{"formula": "NdCoSi", "sg": "P4/nmm", "xc": "r²SCAN", "unscreened plasma energy of free electrons [eV]": 2.30, "lowest plasmon [eV]": 15.43, "sunlight absorbed by an opaque piece [%]": 50, "daylight through a 10 nm film [%]": 29, "mean interband ε2 from 800 to 2500 nm": 29}
{"formula": "MgNi₂In₂", "sg": "P2₁/m", "xc": "r²SCAN", "unscreened plasma energy of free electrons [eV]": 4.66, "least unscreened plasma energy over polarisations [eV]": 4.04, "lowest plasmon [eV]": 12.70, "sunlight absorbed by an opaque piece [%]": 44, "daylight through a 10 nm film [%]": 29, "width of hyperbolic range [eV]": 0.00}
{"formula": "Pd3Au2Sn", "sg": "Cmmm", "xc": "r²SCAN", "unscreened plasma energy of free electrons [eV]": 5.38, "least unscreened plasma energy over polarisations [eV]": 4.74, "plasmonic quality −ε1/ε2 at 633 nm": 0.51, "sunlight absorbed by an opaque piece [%]": 36, "daylight through a 10 nm film [%]": 32, "width of hyperbolic range [eV]": 0.00}
{"formula": "Li₂AuSb", "sg": "F-43m", "xc": "r²SCAN", "unscreened plasma energy of free electrons [eV]": 1.58, "lowest plasmon [eV]": 13.14, "sunlight absorbed by an opaque piece [%]": 56, "daylight through a 10 nm film [%]": 32, "mean interband ε2 from 800 to 2500 nm": 20}
{"formula": "Mg₆Ir₂Au", "sg": "P-3m1", "xc": "r²SCAN", "unscreened plasma energy of free electrons [eV]": 4.78, "least unscreened plasma energy over polarisations [eV]": 4.35, "lowest plasmon [eV]": 13.29, "plasmonic quality −ε1/ε2 at 633 nm": 0.28, "sunlight absorbed by an opaque piece [%]": 37, "daylight through a 10 nm film [%]": 28}
{"formula": "HfTiCAs", "sg": "P-6m2", "xc": "r²SCAN", "unscreened plasma energy of free electrons [eV]": 4.06, "least unscreened plasma energy over polarisations [eV]": 2.82, "lowest plasmon [eV]": 20.39, "sunlight absorbed by an opaque piece [%]": 51, "daylight through a 10 nm film [%]": 30, "width of hyperbolic range [eV]": 0.03}
{"formula": "Cu₁₅Ga₄Si", "sg": "P4/mmm", "xc": "r²SCAN", "unscreened plasma energy of free electrons [eV]": 7.78, "least unscreened plasma energy over polarisations [eV]": 7.25, "lowest plasmon [eV]": 16.69, "plasmonic quality −ε1/ε2 at 633 nm": 0.97, "sunlight absorbed by an opaque piece [%]": 22, "daylight through a 10 nm film [%]": 31}
{"formula": "Ti₆Mo₅Ni", "sg": "Cmmm", "xc": "r²SCAN", "unscreened plasma energy of free electrons [eV]": 4.93, "least unscreened plasma energy over polarisations [eV]": 3.89, "lowest plasmon [eV]": 11.07, "plasmonic quality −ε1/ε2 at 633 nm": 0.34, "sunlight absorbed by an opaque piece [%]": 32, "daylight through a 10 nm film [%]": 23}
{"formula": "HfTaAs", "sg": "Pnma", "xc": "r²SCAN", "unscreened plasma energy of free electrons [eV]": 3.33, "least unscreened plasma energy over polarisations [eV]": 3.00, "lowest plasmon [eV]": 20.62, "sunlight absorbed by an opaque piece [%]": 45, "daylight through a 10 nm film [%]": 20, "width of hyperbolic range [eV]": 0.00}
{"formula": "Hf₄GaSi₃", "sg": "Pmm2", "xc": "r²SCAN", "unscreened plasma energy of free electrons [eV]": 3.30, "least unscreened plasma energy over polarisations [eV]": 2.92, "sunlight absorbed by an opaque piece [%]": 47, "daylight through a 10 nm film [%]": 26, "mean interband ε2 from 800 to 2500 nm": 32}
{"formula": "Cr2Ni9Ge", "sg": "P4/mmm", "xc": "r²SCAN", "unscreened plasma energy of free electrons [eV]": 3.02, "least unscreened plasma energy over polarisations [eV]": 2.48, "lowest plasmon [eV]": 12.96, "plasmonic quality −ε1/ε2 at 633 nm": 0.34, "sunlight absorbed by an opaque piece [%]": 34, "daylight through a 10 nm film [%]": 16}
{"formula": "Ba2Pt3Zn", "sg": "Pmm2", "xc": "r²SCAN", "unscreened plasma energy of free electrons [eV]": 3.31, "least unscreened plasma energy over polarisations [eV]": 2.59, "lowest plasmon [eV]": 6.95, "sunlight absorbed by an opaque piece [%]": 57, "daylight through a 10 nm film [%]": 31, "width of hyperbolic range [eV]": 0.00}
{"formula": "Y₃Ni₂Ge₂", "sg": "Immm", "xc": "r²SCAN", "unscreened plasma energy of free electrons [eV]": 2.79, "least unscreened plasma energy over polarisations [eV]": 1.93, "lowest plasmon [eV]": 14.48, "plasmonic quality −ε1/ε2 at 633 nm": 0.22, "sunlight absorbed by an opaque piece [%]": 46, "daylight through a 10 nm film [%]": 38}
{"formula": "CaNi₂Zn₁₀", "sg": "Fmmm", "xc": "r²SCAN", "unscreened plasma energy of free electrons [eV]": 5.08, "least unscreened plasma energy over polarisations [eV]": 4.94, "lowest plasmon [eV]": 12.46, "plasmonic quality −ε1/ε2 at 633 nm": 0.49, "sunlight absorbed by an opaque piece [%]": 27, "daylight through a 10 nm film [%]": 20}
{"formula": "Sc2FeRh", "sg": "P4/mmm", "xc": "r²SCAN", "unscreened plasma energy of free electrons [eV]": 4.47, "least unscreened plasma energy over polarisations [eV]": 4.32, "lowest plasmon [eV]": 12.55, "sunlight absorbed by an opaque piece [%]": 42, "daylight through a 10 nm film [%]": 29, "width of hyperbolic range [eV]": 0.00}
{"formula": "Sc₄IrCu₃", "sg": "R-3m", "xc": "r²SCAN", "unscreened plasma energy of free electrons [eV]": 4.41, "lowest plasmon [eV]": 13.65, "plasmonic quality −ε1/ε2 at 633 nm": 0.17, "sunlight absorbed by an opaque piece [%]": 43, "daylight through a 10 nm film [%]": 44, "width of hyperbolic range [eV]": 0.00}
{"formula": "LaPtAl₂Ge", "sg": "I4mm", "xc": "r²SCAN", "unscreened plasma energy of free electrons [eV]": 3.81, "least unscreened plasma energy over polarisations [eV]": 3.53, "lowest plasmon [eV]": 14.64, "sunlight absorbed by an opaque piece [%]": 45, "daylight through a 10 nm film [%]": 21, "width of hyperbolic range [eV]": 0.00}
{"formula": "KPb(CO₃)₂", "sg": "C2/c", "xc": "r²SCAN", "unscreened plasma energy of free electrons [eV]": 2.37, "least unscreened plasma energy over polarisations [eV]": 0.15, "lowest plasmon [eV]": 1.80, "interband onset [eV]": 0.93, "width of clear window above plasmon [eV]": 0.40, "sunlight absorbed by an opaque piece [%]": 73}
{"formula": "Ba3Au2As4", "sg": "C2/m", "xc": "r²SCAN+rVV10", "unscreened plasma energy of free electrons [eV]": 1.70, "least unscreened plasma energy over polarisations [eV]": 0.48, "lowest plasmon [eV]": 11.64, "sunlight absorbed by an opaque piece [%]": 59, "daylight through a 10 nm film [%]": 38, "width of hyperbolic range [eV]": 0.00}
{"formula": "Ba₂SrPt₄Sn₃", "sg": "P-4m2", "xc": "r²SCAN", "unscreened plasma energy of free electrons [eV]": 3.18, "least unscreened plasma energy over polarisations [eV]": 2.48, "lowest plasmon [eV]": 11.60, "plasmonic quality −ε1/ε2 at 633 nm": 0.44, "sunlight absorbed by an opaque piece [%]": 47, "daylight through a 10 nm film [%]": 45}
{"formula": "SrPd₃AgAu", "sg": "P-6m2", "xc": "r²SCAN", "unscreened plasma energy of free electrons [eV]": 3.95, "least unscreened plasma energy over polarisations [eV]": 3.54, "lowest plasmon [eV]": 7.40, "plasmonic quality −ε1/ε2 at 633 nm": 0.19, "sunlight absorbed by an opaque piece [%]": 42, "daylight through a 10 nm film [%]": 26}
{"formula": "Zr2Ti2In", "sg": "I4/mmm", "xc": "r²SCAN", "unscreened plasma energy of free electrons [eV]": 3.81, "least unscreened plasma energy over polarisations [eV]": 3.30, "lowest plasmon [eV]": 15.89, "plasmonic quality −ε1/ε2 at 633 nm": 0.00, "sunlight absorbed by an opaque piece [%]": 41, "daylight through a 10 nm film [%]": 21}
{"formula": "Zr₁₂RhIn₃", "sg": "P4/mmm", "xc": "r²SCAN", "unscreened plasma energy of free electrons [eV]": 2.54, "least unscreened plasma energy over polarisations [eV]": 2.02, "lowest plasmon [eV]": 15.13, "plasmonic quality −ε1/ε2 at 633 nm": 0.23, "sunlight absorbed by an opaque piece [%]": 36, "daylight through a 10 nm film [%]": 22}
{"formula": "Mg₃Ir₂In", "sg": "Cmmm", "xc": "r²SCAN", "unscreened plasma energy of free electrons [eV]": 5.40, "least unscreened plasma energy over polarisations [eV]": 4.67, "lowest plasmon [eV]": 15.70, "plasmonic quality −ε1/ε2 at 633 nm": 0.59, "sunlight absorbed by an opaque piece [%]": 34, "daylight through a 10 nm film [%]": 32}
{"formula": "Zr3Zn2Al4", "sg": "C2/m", "xc": "r²SCAN", "unscreened plasma energy of free electrons [eV]": 3.74, "least unscreened plasma energy over polarisations [eV]": 2.41, "lowest plasmon [eV]": 16.08, "sunlight absorbed by an opaque piece [%]": 48, "daylight through a 10 nm film [%]": 27, "width of hyperbolic range [eV]": 0.00}
{"formula": "SrIrPdGaSn", "sg": "P4/nmm", "xc": "r²SCAN", "unscreened plasma energy of free electrons [eV]": 4.56, "least unscreened plasma energy over polarisations [eV]": 3.23, "lowest plasmon [eV]": 12.38, "plasmonic quality −ε1/ε2 at 633 nm": 0.56, "sunlight absorbed by an opaque piece [%]": 36, "daylight through a 10 nm film [%]": 36}
{"formula": "Ni₂TiGe", "sg": "P6₃/mmc", "xc": "r²SCAN", "unscreened plasma energy of free electrons [eV]": 3.17, "least unscreened plasma energy over polarisations [eV]": 2.05, "lowest plasmon [eV]": 16.40, "sunlight absorbed by an opaque piece [%]": 47, "daylight through a 10 nm film [%]": 16, "width of hyperbolic range [eV]": 0.03}
{"formula": "Sr₂NiAgSn₄", "sg": "Amm2", "xc": "r²SCAN", "unscreened plasma energy of free electrons [eV]": 4.22, "least unscreened plasma energy over polarisations [eV]": 3.29, "lowest plasmon [eV]": 12.21, "sunlight absorbed by an opaque piece [%]": 47, "daylight through a 10 nm film [%]": 31, "width of hyperbolic range [eV]": 0.00}
{"formula": "SrRhSi₃", "sg": "I4mm", "xc": "r²SCAN", "unscreened plasma energy of free electrons [eV]": 4.34, "least unscreened plasma energy over polarisations [eV]": 4.19, "lowest plasmon [eV]": 15.86, "plasmonic quality −ε1/ε2 at 633 nm": 0.81, "sunlight absorbed by an opaque piece [%]": 38, "daylight through a 10 nm film [%]": 38}
{"formula": "Ca₂Cu₃Al₂", "sg": "C2/m", "xc": "r²SCAN", "unscreened plasma energy of free electrons [eV]": 4.55, "least unscreened plasma energy over polarisations [eV]": 2.76, "lowest plasmon [eV]": 12.02, "plasmonic quality −ε1/ε2 at 633 nm": 0.64, "sunlight absorbed by an opaque piece [%]": 37, "daylight through a 10 nm film [%]": 38}
{"formula": "Mg5Ni", "sg": "Pmma", "xc": "r²SCAN", "unscreened plasma energy of free electrons [eV]": 5.17, "least unscreened plasma energy over polarisations [eV]": 5.07, "lowest plasmon [eV]": 11.25, "plasmonic quality −ε1/ε2 at 633 nm": 0.84, "sunlight absorbed by an opaque piece [%]": 21, "daylight through a 10 nm film [%]": 19}
{"formula": "Sr₂MgPt₃Zn₄", "sg": "P-4m2", "xc": "r²SCAN", "unscreened plasma energy of free electrons [eV]": 4.17, "least unscreened plasma energy over polarisations [eV]": 3.79, "lowest plasmon [eV]": 11.59, "plasmonic quality −ε1/ε2 at 633 nm": 0.59, "sunlight absorbed by an opaque piece [%]": 34, "daylight through a 10 nm film [%]": 33}